Computed values

formula  space group  functional  remark  result
Cs5AuO2Se  P4/mmm  PBEsol  doubtful  mean electronic relative permittivity 3.718; long-wavelength refractive index (mean over directions) 1.928
CsAuH3  I4/mmm  r2SCAN  -  mean electronic relative permittivity 3.936; long-wavelength refractive index (mean over directions) 1.984; birefringence (extraordinary less ordinary index) -0.099
Ca6SSe5  C2/m  r2SCAN  -  mean electronic relative permittivity 5.002; long-wavelength refractive index (mean over directions) 2.236
Mg3SeS2  Cmcm  LDA  -  mean electronic relative permittivity 5.936; long-wavelength refractive index (mean over directions) 2.436
Cs2PbSe2O8  R-3m  r2SCAN  -  mean electronic relative permittivity 3.114; long-wavelength refractive index (mean over directions) 1.765; birefringence (extraordinary less ordinary index) -0.073
C2BrNO  P-1  SG4  -  mean electronic relative permittivity 2.398; long-wavelength refractive index (mean over directions) 1.548
Cu2CdSiS2TeSe  P1  PBEsol  doubtful  mean electronic relative permittivity 9.921; long-wavelength refractive index (mean over directions) 3.150
Pb2Cd3SSe4  Imm2  PBEsol  doubtful  mean electronic relative permittivity 12.61; long-wavelength refractive index (mean over directions) 3.550
Mg4Al3GaAs4O4  P1  PBEsol  doubtful  mean electronic relative permittivity 7.939; long-wavelength refractive index (mean over directions) 2.818
Ag2GaBSSe3  P1  PBEsol  doubtful  mean electronic relative permittivity 9.193; long-wavelength refractive index (mean over directions) 3.032
CsZnInBr5Cl  P1  PBEsol  -  mean electronic relative permittivity 3.277; long-wavelength refractive index (mean over directions) 1.810
BaSr5SO3Te2  Cm  PBEsol  doubtful  mean electronic relative permittivity 5.319; long-wavelength refractive index (mean over directions) 2.306